| Crystal | Space group | Case | Theory | Result |
|---|---|---|---|---|
| YNi2B2C | I4/mmm | under 9 GPa | r2SCAN | electronic DOS in a window of about ±0.2 eV centered on the Fermi energy 0.436 states/eV per atom |
| ZrVS4 | P-6m2 | -1% (0001) biaxial strain | r2SCAN | electronic DOS in a window of about ±0.2 eV centered on the Fermi energy 0.149 states/eV per atom; spin polarization around the Fermi energy 16.60 %; largest local magnetic moment (spin contribution) 0.998 Bohr magnetons |
| Ta2N | I4_1/amd | - | PBE+rVV10L | electronic DOS in a window of about ±0.2 eV centered on the Fermi energy 0.392 states/eV per atom |
| Ni3C | R-3c | - | PBE | electronic DOS in a window of about ±0.2 eV centered on the Fermi energy 0.664 states/eV per atom |
| MoTaS4 | P-6m2 | under 1 GPa | LDA | electronic DOS in a window of about ±0.2 eV centered on the Fermi energy 0.384 states/eV per atom |
| EuAlGe | P-6m2 | - | PBEsol | electronic DOS in a window of about ±0.2 eV centered on the Fermi energy 1.658 states/eV per atom; avg. Fermi velocity v_F 1.467 10⁵ m/s; spin polarization around the Fermi energy 75.69 %; largest local magnetic moment (spin contribution) 6.707 Bohr magnetons |
| TiMo3N4 | P2/m | +1.6% (001) biaxial strain | optB88-vdW | electronic DOS in a window of about ±0.2 eV centered on the Fermi energy 0.457 states/eV per atom |
| Fe2InO4 | R-3m | +3% (0001) biaxial strain | vdW-DF-C09 | electronic DOS in a window of about ±0.2 eV centered on the Fermi energy 0.573 states/eV per atom; spin polarization around the Fermi energy -88.86 %; largest local magnetic moment (spin contribution) 3.857 Bohr magnetons |
| hexagonal ReB2 | - | - | PBE | electronic DOS in a window of about ±0.2 eV centered on the Fermi energy 0.214 states/eV per atom |
| In2MnGeTe5 | P3m1 | - | rev-vdW-DF2 | electronic DOS in a window of about ±0.2 eV centered on the Fermi energy 0.435 states/eV per atom; spin polarization around the Fermi energy 11.33 %; largest local magnetic moment (spin contribution) 3.890 Bohr magnetons |
| AuCuSn2 | Pmma | -1.5% axial strain in the [010] direction | PBE | electronic DOS in a window of about ±0.2 eV centered on the Fermi energy 0.363 states/eV per atom; strain energy per atom 0.823 meV atom⁻¹; uniaxial stress (+ tensile, − compressive) -0.769 GPa |
| PbCdS2 | P4/mmm | keeping the PbCdSe2 lattice | rVV10 | electronic DOS in a window of about ±0.2 eV centered on the Fermi energy 0.151 states/eV per atom; avg. Fermi velocity v_F 5.344 10⁵ m/s |
| Cu | Fm-3m | at 3 GPa | LAK | electronic DOS in a window of about ±0.2 eV centered on the Fermi energy 0.287 states/eV per atom; avg. Fermi velocity v_F 11.50 10⁵ m/s |
| Nb2InC MAX phase | - | +1.5% (11-20) biaxial strain | r2SCAN | electronic DOS in a window of about ±0.2 eV centered on the Fermi energy 0.452 states/eV per atom; strain energy per atom 7.266 meV atom⁻¹; average in-plane stress (tensile positive) 4.894 GPa |
| TaWMo2N4 | P3m1 | -0.5% axial strain in the [0001] direction | PBE | electronic DOS in a window of about ±0.2 eV centered on the Fermi energy 0.345 states/eV per atom |
| Hf2Nb3 | Fmmm | +1.5% (100) biaxial strain | PBEsol | electronic DOS in a window of about ±0.2 eV centered on the Fermi energy 1.569 states/eV per atom; strain energy per atom 3.468 meV atom⁻¹; average in-plane stress (tensile positive) 2.046 GPa |